Q: What does rev-vdW-DF2 give for the loss of hydrogen from SiH2N(C(CH3)(NCH3))(CH3)* to form SiHN(C(CH3)(NCH3))(CH3)* and H* on the Si-terminated (111) facet of NiSi2?
A: The TS Si···H distance (bond cleavage) is 1.69 Å, the magnitude of the TS imaginary frequency with the slab atoms held fixed is 615 cm^-1, the Bader charge on the adsorbate in the transition state (net) is -0.27 e and the ZPE correction to the forward barrier is -0.06 eV.

Task: estimate the TASK result for a missing oxygen atom near the interface of o-Hf0.5Zr0.5O2(100) on a-SiO2 (3.0 Å deep in the a-SiO2 layer measured from interface 1, bonded to 2 Si) (remark: one site in one model; a metastable level in HSE06; the same calculation in HSE06 missed its lab check).
Answer: (+2/+1) charge transition level above the VBM of orthorhombic Hf0.5Zr0.5O2 1.85 eV and (+1/0) charge transition level above the VBM of orthorhombic Hf0.5Zr0.5O2 1.94 eV

Task: estimate the PBEsol result for the band of the bend of CH bonded to two C and Ru (the 2nd highest in wavenumber of 6 such; one mode per cell) at the reacting site after the step Si-H* + RuCp2 → Si-Ru(C5H5)* + CpH on dimerized Si(100) slab (2×1 reconstruction, one terminal H per dimer atom) (cell area 1.2 nm²) (remark: the product may have lower forms).
Answer: harmonic frequency 1217 cm^-1

Task: estimate the PBEsol (partly with r2SCAN force constants) + T-matrix and Boltzmann transport result for a Pd_Ge center in α-Ge (neutral charge state) (remark: the same calculation in r2SCAN missed its lab check; the change in the bonds probably reaches beyond the atoms calculated; rough, as its electronic state depends on the k-points; the host's gap nearly or wholly closes in this functional; rough, as an atom is too loosely held to be harmonic; the force constants are rough).
Answer: critical defect concentration for a 10% drop in κL at room temperature 4e+17 cm⁻³ and critical defect concentration for a 50% drop in κL at room temperature 2.5e+19 cm⁻³

Task: estimate the ωB97M-V//PBE0-D3(BJ) result for the gas-phase reaction AsH2(nPr) → AsH3 + propene (remark: not checked against measurements).
Answer: enthalpy of activation, ΔH‡, at T = 298 K for one step 273.0 kJ mol⁻¹, Gibbs free energy of activation at 298 K and 1 bar (one step) 272 kJ mol⁻¹, Gibbs free energy of activation at 500 K and 1 bar (one step) 271 kJ mol⁻¹ and Gibbs free energy of activation at 700 K and 1 bar (one step) 269 kJ mol⁻¹

Task: estimate the harmonic transition-state theory on rev-vdW-DF2 result for the reaction Si2Cl6* → SiCl2SiCl3* + Cl* on Si-terminated Mo3Si(110) (remark: this method missed its lab check on barriers; DFT didn't follow the whole path).
Answer: log10 of the forward rate constant in s⁻¹ at 200 °C 11.9, log10 of the forward rate constant in s⁻¹ at 300 °C 12.0, log10 of the forward rate constant in s⁻¹ at 400 °C 12.0, log10 of the reverse reaction rate per site in s⁻¹ at unit coverages and 300 °C -0.1 and log10 of the reactive sticking coefficient at 300 °C -0.3

Q: What does RPBE//rev-vdW-DF2 give for the reaction Al(EtCp)(CH3)* → Al(EtCp)* + CH3* on Al/Ni-terminated NiAl(110)?
A: The barrier height from the adsorbed reactant to the transition state is 0.26 eV.

Q: What does r2SCAN+rVV10 give for polar orthorhombic (Pca2_1) ZrO2, Si on 6.25% of cation sites, uncompensated O vacancies on 3.12% of O sites (zero stress, one Zr30Si2O62 special quasirandom structure (SQS))?
A: The unit-cell volume per cation site is 33.51 Å³ and the average polar anion displacement relative to the fluorite structure is 0.234 Å.

Task: estimate the rev-vdW-DF2 result for Ru(acac)3 adsorbed on the Ru(0001) surface (acac: acetylacetonate) (remark: an adsorbed state has a lower form, perhaps behind a barrier).
Answer: shortest adsorbate-to-substrate C–Ru bond distance 2.14 Å, shortest adsorbate-to-substrate O–Ru bond distance 2.04 Å, longest C-C bond length in the adsorbate 1.52 Å, longest Ru-O bond length in the adsorbate 2.07 Å and longest C-O bond length in the adsorbate 1.41 Å

Task: estimate the rev-vdW-DF2//r2SCAN+rVV10 result for the reaction SiH3* → SiH2* + H* (decomposition of an adsorbed fragment; the group's H moves to a surface Si atom that is three or more bonds from its site, and its Si atom bonds to a surface Ge atom that is bonded to its site) at the two atoms of one dimer (Si-SiH3 and Ge-H) on otherwise unpassivated Si(001)-(2×1) (2.36 nm² surface cell) (remark: not checked against measurements; a bare dimer is flat rather than buckled in some state).
Answer: reaction energy (negative = exothermic) 0.27 eV and reaction energy for forming the product at the most favorable site found -0.76 eV

Task: estimate the r2SCAN on r2SCAN+rVV10 geometries result for a free-standing (001) slab of polar orthorhombic (Pca21) ZrO2 with 6 cation layers (germanium substituted for zirconium in the surface cation layer on the positive polar side, 1 per 53 Å² (1×2) cell, each cell with 2 OH⁻ added on the positive side and 2 H⁺ on the negative, polar axis along c) (remark: not checked against measurements).
Answer: Ge dopant formation energy with rutile GeO2 as source and monoclinic ZrO2 as sink -0.389 eV per Ge

Task: estimate the LAK on r2SCAN geometries result for an O atom (bonded to 1 In, 1 Ga and 1 Zn; 3.06 Å from the defect) at an O vacancy (charge +2; the missing O was bonded to 1 In and 2 Zn; nearest metals Zn at 2.6 Å, Zn at 2.7 Å, In at 3.1 Å, Zn at 3.5 Å and Ga at 3.6 Å) in amorphous InGaZnO4 (cooled at 270 K/ps) (remark: such values missed their lab check; a learned potential made the glass; includes a lasting rearrangement of the glass).
Answer: NQCC C_Q for ¹⁷O 5.65 MHz